{"compound": "aluminum antimonide", "space_group": "I-4m2", "system": "(100) surface, 21.7 Å slab", "experiment": "AlSb (zincblende, F-43m): work function 4.86 eV", "method": "rev-vdW-DF2", "work function Φ [eV]": 4.31}
{"compound": "Pd2Au3Ag", "space_group": "C2/m", "system": "(100) surface, 11.6 Å film", "method": "DFT (r2SCAN)", "work function Φ [eV]": 5.15}
{"compound": "NiPdGeSi", "space_group": "Pmn2₁", "system": "(100) surface, 5.2 Å slab", "method": "DFT (PBEsol)", "work function Φ [eV]": 4.52}
{"compound": "YRu2Si2", "space_group": "I4/mmm", "system": "(100) surface, 6.2 Å film", "method": "DFT (r2SCAN)", "work function Φ [eV]": 4.42}
{"compound": "NiCoFe", "space_group": "P3m1", "system": "(11-20) surface, 3.7 Å slab", "method": "DFT (PBEsol)", "work function Φ [eV]": 4.47}
{"compound": "alpha-Zr", "space_group": "P63/mmc", "system": "(0001) surface, 15.5 Å film", "experiment": "Zr (P63/mmc): work function 4.13 eV (compact iodide-process wire after prolonged annealing, thermionic emission)", "method": "DFT (PBE)", "work function Φ [eV]": 4.19}
{"compound": "FeB-type TiSi", "space_group": "Pnma", "system": "(010) surface, 7.2 Å film", "method": "DFT (PBEsol)", "work function Φ [eV]": 4.01}
{"compound": "Ti2C", "space_group": "R-3m", "system": "(11-20) surface, 7.7 Å film", "method": "DFT (LDA)", "work function Φ [eV]": 2.82}